{"formula": "TiRhCu", "sg": "I4mm", "case": "(110) surface, 8.9 Å film", "xc": "vdW-DF3-opt2", "density of states within about 0.2 eV of the Fermi level [states/eV per atom]": 0.871}
{"formula": "Sr3Mg2", "sg": "P4/mmm", "xc": "HSE06", "density of states within about 0.2 eV of the Fermi level [states/eV per atom]": 0.867}
{"formula": "MnPt7Si2", "sg": "I4/mmm", "case": "(100) surface, 7.9 Å film", "xc": "r2SCAN+rVV10", "remark": "not the ground state", "density of states within about 0.2 eV of the Fermi level [states/eV per atom]": 0.552, "spin polarisation near the Fermi level [%]": -5.79, "largest spin moment on one atom [μB]": 4.369}
{"formula": "V4W3", "sg": "I4/mmm", "case": "(001) surface plane, 10.6 Å film", "xc": "r2SCAN", "density of states within about 0.2 eV of the Fermi level [states/eV per atom]": 1.210}
{"formula": "hcp Ni", "sg": "P63/mmc", "case": "(10-11) surface, 7.5 Å film", "xc": "PBEsol", "density of states within about 0.2 eV of the Fermi level [states/eV per atom]": 1.996, "spin polarisation near the Fermi level [%]": -83.00, "largest spin moment on one atom [μB]": 0.686}
{"formula": "Ti6Bi2P", "case": "(10-10) film, about 12 Å thick (on the ordered crystal's own axes), with Ta for the outermost Ti", "xc": "LDA", "density of states within about 0.2 eV of the Fermi level [states/eV per atom]": 0.804}
{"formula": "Y5PdAl4", "sg": "P4/mmm", "xc": "r2SCAN", "density of states within about 0.2 eV of the Fermi level [states/eV per atom]": 0.327}
{"formula": "Nb3C2", "sg": "R-3c", "xc": "PBEsol", "density of states within about 0.2 eV of the Fermi level [states/eV per atom]": 0.529, "shear modulus (Hill average) [GPa]": 138.1, "Young's modulus (Hill average) [GPa]": 354.4, "elastic constant C11 [GPa]": 448.0, "elastic constant C12 [GPa]": 178.0, "elastic constant C13 [GPa]": 188.6}
{"formula": "Pt4NiAg", "sg": "P4/mmm", "xc": "PBEsol+SOC", "density of states within about 0.2 eV of the Fermi level [states/eV per atom]": 1.168, "largest spin moment on one atom [μB]": 0.563, "largest orbital moment on one atom, in size [μB]": 0.045}
{"formula": "CaRuNiGa2", "sg": "I-4m2", "xc": "vdW-DF3-opt1", "density of states within about 0.2 eV of the Fermi level [states/eV per atom]": 0.334}
{"formula": "La5In3", "sg": "I4/mcm", "case": "(101) surface, 13.8 Å film", "xc": "r2SCAN", "density of states within about 0.2 eV of the Fermi level [states/eV per atom]": 1.018}
{"formula": "Mg4RhNi", "sg": "I422", "xc": "PBEsol", "remark": "doubtful", "density of states within about 0.2 eV of the Fermi level [states/eV per atom]": 0.494}